PBE run on gallium aluminum phosphide (GaAl2P3) [P3m1, No. 156] finished: mean electron effective mass = 0.35 m_e
PET-OMat-S (machine-learned potential) run on Hf3Co3Ge2Si [P-62m] finished: formation energy = -0.69 eV/atom
r2SCAN run on titanium vanadium niobium nitride (TiVNbN3) [P3m1, No. 156] finished: density of states within about 0.2 eV of the Fermi level = 0.554 states/eV per atom
r2SCAN run on BaNi2GeSn [I4mm] finished: calculated band gap = 0.00 eV
rVV10 run on S2Se6WZr3 [P3m1, No. 156] finished: density = 5.739 g/cm³, mean distance to the nearest neighbour = 2.653 Å, lattice constant a = 3.597 Å, lattice constant c = 25.71 Å, mean distance from the Zr site to its 6 nearest neighbours = 2.692 Å
PBE run on hafnium tin telluride (HfSnTe4) [I-4, No. 82], -1.2% biaxial strain in the (001) plane finished: strain normal to the (001) plane = 1.123 %
r2SCAN run on ordered Sn0.5Si0.5O2 [I4_1md, No. 109], +2.4% biaxial strain in the (001) plane finished: lattice constant a = 6.524 Å, lattice constant c = 5.832 Å, density = 5.640 g/cm³, mean distance to the nearest neighbour = 1.810 Å, shortest distance from Sn to its first shell of neighbours = 2.032 Å, longest distance from Sn to its first shell of neighbours = 2.059 Å
LDA run on Pb5C3Ge2 [P3m1] finished: density of states within about 0.2 eV of the Fermi level = 0.285 states/eV per atom
PBE run on hafnium molybdenum nitride (HfMo2N3) [P-6m2, No. 187], +1.5% biaxial strain in the (10-10) plane finished: volume = 10.9 Å³/atom
MACE-MPA-0 (machine-learned potential) run on ordered Mo5Ge1.5Si1.5 [Fmm2, No. 42] finished: volume = 14.6 Å³/atom
PBEsol run on ordered Hf0.5Zr0.5Si1.5Ge0.5 [Cm, No. 8] finished: density of states within about 0.4 eV of the Fermi level = 0.297 states/eV per atom
RPBE run on GeHfSe8Zr2 [Pmm2, No. 25] (remark: doubtful: it includes the strain energy of another functional's geometry) finished: formation energy = -0.93 eV/atom